Calculations on an O atom (bonded to 1 In, 1 Ga and 2 Zn; 2.98 Å from the defect) at interstitial H (charge -1; as H on metal; nearest metals Zn at 1.6 Å, In at 1.9 Å, Zn at 2.6 Å, Ga at 3.0 Å and In at 3.3 Å) in amorphous InGaZnO4 with LAK on r2SCAN geometries (remark: such values missed their lab check; a learned potential made the glass; usually not the lowest form at this charge) yield a ¹⁷O quadrupole coupling constant (C_Q) of 2.05 MHz.